{"compound": "AlN", "system": "N(i)–N(i) pair, charge -1, spin 1/2, about C1 symmetry, nucleus: Al with 4 N at 1.80 to 1.86 Å, 2.58 Å from the atom with the most spin", "method": "hybrid DFT (HSE06)", "remark": "the isotropic part lacks core polarization", "²⁷Al Fermi contact coupling A_iso [MHz]": 27.3, "b(²⁷Al) = (A∥ − A_iso)/2 [MHz]": 2.85}